Calculated properties

| Compound | Symmetry | Case | Functional | Remark | Result |
|---|---|---|---|---|---|
| MoN | Pnma | Li migration by the vacancy mechanism, on Mo's site, paired with a vacancy of Mo, axes b < c < a | RPBE on r2SCAN geometries | not checked against measurements; the perfect host can distort, which makes this less sure; a structure wasn't relaxed in its final electronic state; activation energies built on it missed their lab check | energy barrier for migration parallel to [010] 2.45 eV; in-plane (100) migration barrier, upper bound 2.62 eV; upper-bound activation energy for migration in three dimensions 3.24 eV; peak energy of the highest impurity–vacancy exchange step, measured from the most strongly bound impurity–vacancy pair 0.88 eV |
| monoclinic HfO2 | P21/c | Si on Hf's site next to Sn on Hf's site, charge -1, spin 1/2, about C1 symmetry, nucleus: Hf with 7 O at 2.05 to 2.26 Å, 4.02 Å from the atom with the most spin | HSE06 | this charge is never the stable one; the isotropic part lacks core polarization | ¹⁷⁷Hf isotropic hyperfine parameter a_iso 10.2 MHz; dipolar ¹⁷⁷Hf hyperfine coupling constant T (A∥ = a_iso + 2T) 1.19 MHz |
| amorphous gallium zinc oxide with an atomic Ga:Zn ratio of 2:1 | - | O atom (bonded to 2 Ga and 1 Zn; 3.08 Å from the defect) at an O vacancy holding one H (charge +1; as H on metal; the missing O was bonded to 2 Ga and 2 Zn; nearest metals Zn at 1.9 Å, Ga at 1.9 Å, Zn at 2.4 Å, Ga at 2.4 Å and Zn at 3.4 Å) | HSE06 on r2SCAN geometries | such values missed their lab check; a learned potential made the glass | ¹⁷O quadrupole coupling C_Q (eQV_zz/h) 5.32 MHz |
| HfZrO4 | Cmmm, No. 65 | Mn in an interstitial position (Mn_i) | DD-RSH-CAM | - | d_min(Mn–O), q = +5 1.82 angstrom; d_min(Mn–O), q = +4 1.82 angstrom; d_min(Mn–O), q = +3 1.82 angstrom; d_min(Mn–O), q = +2 1.97 angstrom; d_min(Mn–O), q = +1 1.98 angstrom; d_min(Mn–O), q = 0 1.98 angstrom |
| stack of 6 WS2 monolayers in AbA BcB CaC BcB AbA BcB order | - | site order: bottom to top, uppercase = anion | rev-vdW-DF2 | not checked against measurements | valence band maximum with respect to the top-surface vacuum level -5.329 eV; conduction band edge with respect to the vacuum level above the slab -4.287 eV |
| reconstructed α-cristobalite SiO2(101) with NH2, after replacing 1.2 NH2 per nm² by F | - | surface unit cell of 1.63 nm² | rev-vdW-DF2//r2SCAN+rVV10 | the surface is metastable, as it has a lower form | shift of the vacuum level from the unmodified surface, relative to the potential deep in the slab 0.62 eV |
| amorphous In-Ga-Zn-O (In:Ga:Zn = 1:2:1) | - | Zn atom (bonded to 4 O; 3.04 Å from the defect) at an O vacancy with one H 2.4 Å away (charge -1; as H on metal; the missing O was bonded to 3 Ga; the metals nearest to the vacant site are Ga at 1.4 Å, Zn at 2.0 Å, Ga at 2.3 Å, Zn at 3.0 Å and Ga at 3.2 Å) | LAK on r2SCAN geometries | such values missed their lab check; a learned potential made the glass; metals trap two of the electrons, and in HSE06 such forms are almost never as stable as charge +1 | ⁶⁷Zn quadrupole coupling C_Q (eQV_zz/h) -20.1 MHz |
| Al_Si at the CoSi2(111) (Si-terminated)/TaN(0001) (WC-type, N-terminated) coincidence interface | - | most open Si site substituted (one solute per 0.86 nm²), 7:12 commensurate cells, misorientation 10.9°, TaN strains -2.2% and -2.2% | r²SCAN | not checked against measurements; an idealized interface, with no sites tried inside the TaN; a lower structure may exist; the clean interface may be only metastable | bulk-to-segregation-site energy difference for the solute, substitutional in bulk CoSi2 as reference (negative = exothermic segregation) -0.36 eV |
| Pb2ZrTiO6 | R3m, No. 160 | Li in an interstitial position (Li_i), best-case growth conditions for incorporation, μ_Li = -2.26 eV with the elemental standard state as zero | r2SCAN with HSE06 band edges | a lower state may be missing; not checked against measurements | formation energy E_f of the defect with charge +1 for a Fermi level at the top of the valence band -1.05 eV; formation energy (EF = Eg/2) 0.89 eV |
| SiO2 on Si0.5Ge0.5(001) strained to Si | - | Si dangling bond (backed by two Si and one Ge, a centre of the Pb family) near the interface, 0.9 Å into the Si0.5Ge0.5 from interface 1, total charge 0, reaction: Si• + HF → Si-F + H | HISS | one path at one site in one model; the released atom ends up bonded, not free; an end point may not be fully relaxed; more than one step, with one saddle converged; not checked against measurements | energy at the top of the minimum-energy path relative to the unreacted neutral dangling bond and isolated HF 1.36 eV |
| amorphous indium gallium oxide with an atomic In:Ga ratio of 1:2 | - | In atom (bonded to 6 O; to 5 O without the defect; 3.70 Å from the defect) at an O vacancy holding one H (charge -1; as H on metal; the missing O was bonded to 3 Ga; nearest metals Ga at 1.6 Å, Ga at 2.1 Å, Ga at 2.9 Å, In at 3.1 Å and In at 3.4 Å) | LAK on r2SCAN geometries | such values missed their lab check, which had only other elements; a learned potential made the glass; metals trap two of the electrons, and in HSE06 such forms are almost never as stable as charge +1; includes a lasting rearrangement of the glass | ¹¹⁵In quadrupolar coupling constant C_Q -250 MHz |
| amorphous In-Ga-Zn-O (In:Ga:Zn = 2:1:3) | - | Zn atom (bonded to 3 O; to 4 O without the defect; 2.65 Å from the defect) at an O vacancy holding one H (charge +1; as H on metal; the missing O was bonded to 2 In and 2 Zn; nearest metals Zn at 1.8 Å, In at 2.0 Å, In at 2.5 Å, Zn at 2.7 Å and In at 3.5 Å) | r²SCAN | not checked against measurements; a learned potential made the glass; without the cell's charged background, about 0.2 eV higher per unit of positive charge; with the core hole its sign may differ | initial-state Zn 1s core-level binding energy shift relative to the Zn average in the defect-free film 0.79 eV; initial-state contribution to the Zn 1s binding energy shift, referenced to the same atom with no defect present 0.89 eV |
| Mn at the Σ3(111)[1-10] coherent twin boundary in fcc Ir | - | Ir-site substitution, solute areal density 1.3 nm⁻² | LDA | - | magnetic moment of the Mn solute 2.36 Bohr magnetons |
| hexafluorobutadiene adsorbed on Si(100)-(2×1), with one F on each dimer atom | - | coverage 0.85 per nm², reacted: split into C4F5 (on Si) and F (on Si), 1 C-F bond opened | rev-vdW-DF2//r2SCAN+rVV10 | not checked against measurements; other products may be lower | reactive adsorption energy from the gas (negative if exothermic) -2.57 eV |
| 4H-SiC | P63mc | Sc on Si's site next to a vacancy of C, 4H polytype, charge -2, spin 1/2, on the hexagonal site of C and the quasi-cubic site of Si, about Cs symmetry, nucleus: Si with 3 C at 1.90 to 1.95 Å, 2.73 Å from the atom with the most spin, mean of 2 alike | HSE06 | - | net unpaired spin inside the atomic Voronoi polyhedron 0.208 electrons; spin-up minus spin-down s occupation in the atom's PAW sphere 0.030 electrons; local p-channel spin population (PAW-sphere projection) 0.072 electrons; d-projected spin magnetization within the atom's PAW sphere 0.005 electrons |
| diffusion of the pair of substitutional Cu and a vacancy on Ni sites along the (011) twin boundary in MnP-type NiSi | - | - | PBEsol | not checked against measurements | energy of the defect at the boundary minus that of the same defect in bulk NiSi -0.49 eV |
| InGaZnO4 (space group R3m) with 4% W substitution on the Ga sublattice (4.9×10²⁰ cm⁻³) | - | Ga–Zn layer-segregated crystal, periodically repeated neutral dopant, fixed undoped r2SCAN cell, 3m-symmetric site, no spin–orbit coupling | r²SCAN | not checked against measurements; another form is close in energy, and other methods may prefer it | Fermi energy measured from the bottom of the conduction band 0.776 eV |
| amorphous SiBCN network in which 8% of the atoms are hydrogen (simulation cell Si28B24N54C8H10) | - | reaction B-N + HBr → B-Br + H-N of one molecule with one B-N bond, at one representative 1.43 Å bond, attacked B coordinated to 2 N and 1 C, leaving N coordinated to 2 B and 1 Si at 107° and 120° to that bond | transition-state theory on r2SCAN+rVV10 | not checked against measurements; the glass is a bond-switching model; this glass's gap and easiest reactions may be those of defects; the highest of 2 saddles; the attacked bond doesn't fully break; no tunnelling or back reaction | log₁₀ k (k in s⁻¹, from the reactant complex, 400 °C) -10.6; log10 per-bond rate (s⁻¹, equilibrated with 1 bar of gas, 400 °C) -12.3; log₁₀ k (k in s⁻¹, from the reactant complex, 900 °C) -1.1; log10 per-bond rate (s⁻¹, equilibrated with 1 bar of gas, 900 °C) -5.0 |
| amorphous InGaZnO4 network | - | reaction Ga-O + HCl → Ga-Cl + H-O of one molecule with one Ga-O bond, attack at Ga with 4 O nearest neighbors, breaking a typical 1.84 Å bond to O, which has 2 Ga and 1 Zn neighbors and bond angles of 115° and 122° with that bond | r2SCAN+rVV10 | a learned potential made the glass; other bonds change too; the molecule falls apart with no barrier; the attacked bond doesn't fully break; includes a lasting rearrangement of the glass | ZPE correction to ΔE_rxn (relative to the separated gas molecule and glass) 0.17 eV |
| YAG (Y3Al5O12) | Ia-3d | Cd on Y's site | r2SCAN with HSE06 band edges | a charge may not be stable; a further charge may be stable; this method missed its lab check | most positive stable charge 1 e |
| atomic H adsorbed on Si-terminated C54-TiSi2(111) precovered with 5.9 I per nm² | - | 1.36 nm² cell | optB88-vdW//rev-vdW-DF2 | the same calculation in rev-vdW-DF2 missed its lab check on clean surfaces; the surface itself rearranges; the layer has a lower arrangement that the search missed | energy of formation from H2(g) -0.16 eV; change in E_ads with respect to the pristine surface (positive = less strongly bound) 0.09 eV |
| cubic Y2O3 | Ia-3 | Si on Y's site next to interstitial H, charge +2, C1 symmetry, atom: the defect's Si, with 4 O as neighbours | r²SCAN | - | largest principal self-force constant with all other atoms frozen 37.3 eV/Å²; middle eigenvalue of the on-site force-constant matrix with all other atoms held fixed 35.6 eV/Å²; on-site force constant along the softest direction (all other atoms fixed) 32.0 eV/Å² |
| amorphous gallium zinc oxide with an atomic Ga:Zn ratio of 1:2 | - | Zn atom (bonded to 3 O; to 4 O without the defect; 1.63 Å from the defect) at an O vacancy with one H 2.4 Å away (charge -1; as H on metal; the missing O was bonded to 1 Ga and 3 Zn; the metals nearest to the vacant site are Zn at 1.6 Å, Ga at 1.8 Å, Zn at 2.0 Å, Zn at 2.5 Å and Zn at 3.5 Å) | LAK on r2SCAN geometries | such values missed their lab check; a learned potential made the glass; metals trap two of the electrons, and in HSE06 such forms are almost never as stable as charge +1 | ⁶⁷Zn quadrupole coupling C_Q (eQV_zz/h) -16.3 MHz |
| gaseous MgH(OiPr) | - | name: hydrido(isopropoxo)magnesium | binary-encounter-Bethe (BEB) theory on G0W0 levels//ωB97X-D3(BJ) | not checked against measurements | total ionization cross section at an incident electron energy of 70 eV 14.2 Å²; total ionization cross section at an incident electron energy of 100 eV 13.6 Å²; total ionization cross section at an incident electron energy of 200 eV 10.7 Å²; total ionization cross section at an incident electron energy of 500 eV 6.20 Å²; total ionization cross section at an incident electron energy of 1000 eV 3.74 Å² |